Q: What does r2SCAN+rVV10 give for ClF3 adsorbed on hydroxylated hexagonal La2O3(0001), with 10.0 OH per nm² (coverage 0.83 per nm², reacted: split into F2Cl (on La) and F (on La), 1 Cl-F bond opened) (remark: not checked against measurements; one of several forms of this termination; the surface is metastable, as it has a lower form; other products may be lower)?
A: The reactive adsorption energy from the gas (negative if exothermic) is -4.95 eV.

Task: estimate the rev-vdW-DF2 result for MeSO3H adsorbed on bare RuO2(110) (coverage 0.85 per nm², reacted: split into CH3SO3 (on Ru) and H (on O), 1 O-H bond opened) (remark: the same calculation in r2SCAN+rVV10 missed its lab check).
Answer: reactive adsorption energy from the gas (negative if exothermic) -3.00 eV

Task: estimate the RPBE-D3//r2SCAN+rVV10 result for N₂O on mono-F-terminated Si(100)-(2×1), both dimer atoms carrying one F each (coverage 0.85 per nm², reacted: split into N2 (unbound) and O (on Si), 1 N-O bond opened) (remark: not checked against measurements; other products may be lower).
Answer: reactive adsorption energy from the gas (negative if exothermic) -4.66 eV

Task: estimate the ωB97M-V//r2SCAN+rVV10 result for NF₃ adsorbed at the bare (0001) face of α-Al₂O₃ (coverage 0.73 per nm², reacted: split into NO (with O from the surface, unbound) and 3 × F (on Al), 3 F-N bonds opened) (remark: not checked against measurements; other products may be lower).
Answer: reactive adsorption energy from the gas (negative if exothermic) -6.51 eV

Q: What does r2SCAN+rVV10 give for adsorbed O₃ on clean CoSi₂(111) with a Si–Co–Si triple layer as the outermost layer (coverage 0.91 per nm², reacted: split into 2 × O (on Si) and O (on Co and Si), 2 O-O bonds opened) (remark: not checked against measurements; other products may be lower)?
A: The reactive adsorption energy from the gas (negative if exothermic) is -11.93 eV.

Task: estimate the HSE06-D3//r2SCAN+rVV10 result for atomic O adsorbed on GaN(0001), with H on three in four of the top Ga atoms (coverage 0.95 per nm², reacted: OH (with H from the surface, on Ga)) (remark: not checked against measurements; the slab has an unscreened polarization field; other products may be lower).
Answer: reactive adsorption energy from the gas (negative if exothermic) -5.66 eV

Q: What does RPBE-D3//r2SCAN+rVV10 give for trisilylamine adsorbed on bare Si0.5Ge0.5(100), with buckled dimers (p(2×2)) (coverage 0.82 per nm², reacted: split into SiH3 (on Ge) and Si2NH6 (on Si), 1 Si-N bond opened) (remark: the same calculation in r2SCAN+rVV10 missed its lab check; one random arrangement of the alloy; other products may be lower)?
A: The reactive adsorption energy from the gas (negative if exothermic) is -1.64 eV.

Q: What does HSE06-D3//r2SCAN+rVV10 give for SO₂ on trimethylsilylated α-cristobalite SiO₂(101) (2.4 OSiMe3 and 2.4 OH per nm²) (coverage 0.61 per nm², reacted: CH3SO2 (with CH3 from the surface, on Si)) (remark: not checked against measurements; one of several forms of this termination; other products may be lower)?
A: The reactive adsorption energy from the gas (negative if exothermic) is -1.36 eV.

Q: What does r2SCAN+rVV10 give for dicobalt hexacarbonyl tert-butylacetylene adsorbed on bare RuAl(110) (coverage 1.00 per nm², reacted: split into Co2C10H9O4 (on Al and Ru), 2 × CO (on Ru) and H (on Ru), 1 C-H and 2 Co-C bonds opened) (remark: this method missed its lab check; other products may be lower)?
A: The reactive adsorption energy from the gas (negative if exothermic) is -8.09 eV.

Q: What does ωB97M-V//r2SCAN+rVV10 give for H₂S adsorbed on hydroxylated bixbyite In₂O₃(111) with 3.4 × 10¹⁴ bridging OH per cm² (coverage 0.56 per nm², reacted: split into SH (on In) and H (on O), 1 S-H bond opened) (remark: not checked against measurements; other products may be lower)?
A: The reactive adsorption energy from the gas (negative if exothermic) is -1.44 eV.

Q: What does vdW-DF2 give for H2O2 adsorbed on TiN(111), with a full layer of NH in the places of the next N (coverage 1.08 per nm², reacted: split into O (on Ti) and OH2 (unbound), 1 O-O and 1 O-H bonds opened and 1 O-H bond formed) (remark: not checked against measurements; an idealized termination; other products may be lower)?
A: The reactive adsorption energy from the gas (negative if exothermic) is -4.67 eV.

Task: estimate the rev-vdW-DF2//r2SCAN+rVV10 result for SOCl2 adsorbed on hydroxylated monoclinic ZrO2(-111), with 4.5 bridging OH per nm² (coverage 0.75 per nm², reacted: split into SO (on O and Zr), HCl (with H from the surface, on Zr) and Cl (on Zr), 2 S-Cl bonds opened) (remark: not checked against measurements; other products may be lower).
Answer: reactive adsorption energy from the gas (negative if exothermic) -2.39 eV

Task: estimate the rev-vdW-DF2 result for PhSH adsorbed on bare Ru(0001) (coverage 0.99 per nm², reacted: split into C6H5S (on Ru) and H (on Ru), 1 S-H bond opened) (remark: the same calculation in r2SCAN+rVV10 missed its lab check; other products may be lower).
Answer: reactive adsorption energy from the gas (negative if exothermic) -4.63 eV

Task: estimate the RPBE-D3//r2SCAN+rVV10 result for trifluoroacetylacetone (enol) adsorbed on β-Si3N4(0001) with 6.0 NH2 and 6.0 NH per nm² (coverage 0.67 per nm², reacted: split into C5H4O2F3 (unbound) and H (on N), 1 O-H bond opened) (remark: not checked against measurements; other products may be lower).
Answer: reactive adsorption energy from the gas (negative if exothermic) -0.97 eV

Task: estimate the HSE06-D3//r2SCAN+rVV10 result for acetylacetone (enol) adsorbed on bare monoclinic HfO2(-111) (coverage 0.76 per nm², reacted: split into C5H7O2 (on Hf) and H (on O), 1 O-H bond opened) (remark: other products may be lower).
Answer: reactive adsorption energy from the gas (negative if exothermic) -2.88 eV

Task: estimate the RPBE-D3//r2SCAN+rVV10 result for Pt(MeCp)Me3 adsorbed on bare Ge(100), with buckled dimers (p(2×2)) (coverage 0.78 per nm², reacted: split into PtC8H13 (on Ge) and CH3 (on Ge), 1 Pt-C bond opened) (remark: the same calculation in r2SCAN+rVV10 missed its lab check; other products may be lower).
Answer: reactive adsorption energy from the gas (negative if exothermic) -2.30 eV

Task: estimate the vdW-DF2 result for SiH₄ on clean Ni(100) (coverage 1.04 per nm², reacted: split into SiH (on Ni) and 3 × H (on Ni), 3 Si-H bonds opened) (remark: the same calculation in r2SCAN+rVV10 missed its lab check).
Answer: reactive adsorption energy from the gas (negative if exothermic) -1.61 eV

Task: estimate the HSE06-D3//r2SCAN+rVV10 result for SiH3(NMe2) adsorbed on bare rutile TiO2(110) (coverage 0.87 per nm², reacted: its Si on 2 O, rearranged, and in the adsorbate 1 Si-H bond opened and 1 N-H bond formed) (remark: not checked against measurements; electrons probably enter the slab's conduction band, so it's sensitive to the cell and method; depends on the slab's thickness; other products may be lower).
Answer: reactive adsorption energy from the gas (negative if exothermic) -1.75 eV

Q: What does RPBE-D3//r2SCAN+rVV10 give for HBr on the bare Y₂O₃(111) surface, bixbyite structure (coverage 0.52 per nm², reacted: split into Br (on Y) and H (on O), 1 Br-H bond opened) (remark: not checked against measurements; other products may be lower)?
A: The reactive adsorption energy from the gas (negative if exothermic) is -3.20 eV.

Q: What does vdW-DF2 give for SiH4 adsorbed on bare tetragonal W2N(001), of the β-Mo2N type (coverage 0.68 per nm², reacted: split into SiH (on W) and 3 × H (on W), 3 Si-H bonds opened) (remark: the same calculation in r2SCAN+rVV10 missed its lab check; the clean slab has a lower form in this method; the surface is metastable, as it has a lower form)?
A: The reactive adsorption energy from the gas (negative if exothermic) is -2.61 eV.

Task: estimate the RPBE result for SiH4 adsorbed on bare Mo(110) (coverage 0.89 per nm², reacted: split into SiH (on Mo) and 3 × H (on Mo), 3 Si-H bonds opened) (remark: the same calculation in r2SCAN+rVV10 missed its lab check; other products may be lower).
Answer: reactive adsorption energy from the gas (negative if exothermic) -2.18 eV

Q: What does rev-vdW-DF2//r2SCAN+rVV10 give for SiMe3Cl adsorbed on bare α-MoO3(010) (coverage 0.77 per nm², reacted: split into SiC2H6Cl (on O) and CH3O (with O from the surface, unbound), 1 Si-C bond opened) (remark: not checked against measurements; other products may be lower)?
A: The reactive adsorption energy from the gas (negative if exothermic) is -0.31 eV.

Q: What does r2SCAN+rVV10 give for B2H6 adsorbed on bare Ta(110) (coverage 0.81 per nm², reacted: split into 2 × BH2 (on Ta) and 2 × H (on Ta), 4 B-H bonds opened) (remark: this method missed its lab check)?
A: The reactive adsorption energy from the gas (negative if exothermic) is -5.26 eV.

Task: estimate the optB88-vdW result for F2 adsorbed on bare C54-TiSi2(001) (coverage 0.64 per nm², reacted: split into 2 × F (on Ti), 1 F-F bond opened) (remark: not checked against measurements; the thin slab distorts; the surface is metastable, as it has a lower form).
Answer: reactive adsorption energy from the gas (negative if exothermic) -9.41 eV